Simulation summary

Compound	Case	Functional	Remark	Result
an O vacancy holding one H in amorphous In-Ga-Zn oxide (In:Ga:Zn = 4:1:1)	mean over 3 sites with 3 In + 1 Ga around the site	HSE06	a learned potential made the glass; not checked against measurements	reaction energy per H for filling the vacancy from H2 gas (negative = favorable), charge state +2 when empty and +1 when filled, Fermi level at the CBM 0.03 eV
O vacancy with two H inside, in non-crystalline In2O3	mean of the values at the individual sites	HSE06	a learned potential made the glass; not checked against measurements	reaction energy per H for filling the vacancy from H2 gas (negative = favorable), charge state 0 when empty and 0 when filled, Fermi level at the CBM 0.49 eV; reaction energy per H for filling the vacancy from H2 gas (negative = favorable), charge state +2 when empty and 0 when filled, Fermi level at the CBM 1.01 eV
H_O (one H on an O site) in amorphous In-Ga-Zn oxide with In:Ga:Zn = 2:1:1	mean of the values at the individual sites	DD-PBE0	a learned potential made the glass; not checked against measurements	reaction energy per H for filling the vacancy from H2 gas (negative = favorable), charge state 0 when empty and +1 when filled, Fermi level at the CBM -0.11 eV; reaction energy per H for filling the vacancy from H2 gas (negative = favorable), charge state +2 when empty and +1 when filled, Fermi level at the CBM -0.84 eV
two H at a single O vacancy site in amorphous Ga Zn oxide with Ga and Zn in the atomic ratio 1:2	mean of the values at the individual sites	r2SCAN	a learned potential made the glass; not checked against measurements	reaction energy per H for filling the vacancy from H2 gas (negative = favorable), charge state 0 when empty and 0 when filled, Fermi level at the CBM -0.03 eV; reaction energy per H for filling the vacancy from H2 gas (negative = favorable), charge state +2 when empty and 0 when filled, Fermi level at the CBM -0.19 eV
an O vacancy holding one H in amorphous In-Ga-Zn oxide (In:Ga:Zn = 5:1:3)	mean over sites	r2SCAN	a learned potential made the glass; not checked against measurements	reaction energy per H for filling the vacancy from H2 gas (negative = favorable), charge state 0 when empty and +1 when filled, Fermi level at the CBM -0.79 eV; reaction energy per H for filling the vacancy from H2 gas (negative = favorable), charge state +2 when empty and +1 when filled, Fermi level at the CBM 0.02 eV
two H at a single O vacancy site in amorphous In Ga oxide with In and Ga in the atomic ratio 1:2	mean of the values at the individual sites	HISS	a learned potential made the glass; not checked against measurements	reaction energy per H for filling the vacancy from H2 gas (negative = favorable), charge state 0 when empty and 0 when filled, Fermi level at the CBM 0.00 eV; reaction energy per H for filling the vacancy from H2 gas (negative = favorable), charge state +2 when empty and 0 when filled, Fermi level at the CBM -0.40 eV
two-H O-vacancy complex in a-InGaZnO4 cooled at 3×10¹² K s⁻¹	mean of the values at the individual sites	r2SCAN	a learned potential made the glass; not checked against measurements	reaction energy per H for filling the vacancy from H2 gas (negative = favorable), charge state 0 when empty and 0 when filled, Fermi level at the CBM 0.20 eV; reaction energy per H for filling the vacancy from H2 gas (negative = favorable), charge state +2 when empty and 0 when filled, Fermi level at the CBM 0.37 eV
an O vacancy holding one H in amorphous In-Ga-Zn oxide (In:Ga:Zn = 1:1:2)	mean over sites	DD-PBE0	a learned potential made the glass; not checked against measurements	reaction energy per H for filling the vacancy from H2 gas (negative = favorable), charge state 0 when empty and +1 when filled, Fermi level at the CBM 0.17 eV; reaction energy per H for filling the vacancy from H2 gas (negative = favorable), charge state +2 when empty and +1 when filled, Fermi level at the CBM -0.99 eV
an O vacancy holding two H in amorphous In-Ga oxide (In:Ga = 1:1)	mean over sites	HSE06	a learned potential made the glass; not checked against measurements	reaction energy per H for filling the vacancy from H2 gas (negative = favorable), charge state 0 when empty and 0 when filled, Fermi level at the CBM 0.07 eV; reaction energy per H for filling the vacancy from H2 gas (negative = favorable), charge state +2 when empty and 0 when filled, Fermi level at the CBM 0.03 eV
an O vacancy holding one H in amorphous Ga-Zn oxide (Ga:Zn = 1:5)	mean over 5 sites with 1 Ga + 2 Zn around the site	HSE06	a learned potential made the glass; not checked against measurements	reaction energy per H for filling the vacancy from H2 gas (negative = favorable), charge state 0 when empty and +1 when filled, Fermi level at the CBM -0.24 eV; reaction energy per H for filling the vacancy from H2 gas (negative = favorable), charge state +2 when empty and +1 when filled, Fermi level at the CBM -0.93 eV
O vacancy capturing one H in amorphous In-Ga-O (In:Ga = 3:1)	mean of the values at the individual sites	r2SCAN	a learned potential made the glass; not checked against measurements	reaction energy per H for filling the vacancy from H2 gas (negative = favorable), charge state 0 when empty and +1 when filled, Fermi level at the CBM -0.72 eV; reaction energy per H for filling the vacancy from H2 gas (negative = favorable), charge state +2 when empty and +1 when filled, Fermi level at the CBM 0.12 eV
O vacancy capturing one H in amorphous Ga-Zn-O (Ga:Zn = 2:1)	mean of 8 sites, each with 3 Ga nearest neighbours	HSE06	a learned potential made the glass; not checked against measurements	reaction energy per H for filling the vacancy from H2 gas (negative = favorable), charge state 0 when empty and +1 when filled, Fermi level at the CBM 0.29 eV; reaction energy per H for filling the vacancy from H2 gas (negative = favorable), charge state +2 when empty and +1 when filled, Fermi level at the CBM -0.91 eV